Calculated properties

compound, system, theory, remark, ⁶⁷Zn NQCC (C_Q) [MHz]
"InGaZnO₄ (amorphous, quench rate = 270 K/ps)", "Zn atom (bonded to 4 O; 3.45 Å from the defect) at an O vacancy (charge 0; the missing O was bonded to 1 In, 1 Ga and 1 Zn; nearest metals Ga at 1.6 Å, In at 2.4 Å, Zn at 2.5 Å, Zn at 2.8 Å and In at 3.0 Å)", LAK on r2SCAN geometries, "such values missed their lab check; a learned potential made the glass; it may ionize in a larger cell; the sign means little, as η is near 1", 26.8